First-principles data

crystal & space group & case & functional & resistivity ρ at 300 K [micro-ohm cm] \\
\hline
Rh2Pt & Immm & - & GGA-PBEsol & 5.8 \\
NbRuMo2 & Imm2 & - & r²SCAN & 29.4 \\
Mo$_{2}$PtCu & Pmm2, #25 & - & r²SCAN & 21.3 \\
Cu$_{3}$Ag & I4/mmm, #139 & constrained to the Cu$_{3}$In lattice & r²SCAN & 2.8 \\
Ta$_{2}$ZnGa$_{3}$ & R$\bar{3}$m, #166 & - & r²SCAN & 15.9 \\
TaZnAl & P4/nmm, #129 & - & GGA-PBEsol & 22.0 \\
LaYPtRh & Amm2 & - & r²SCAN & 20.8 \\
TiMoNbIr & F$\bar{4}$3m, #216 & - & GGA-PBEsol & 36.1 \\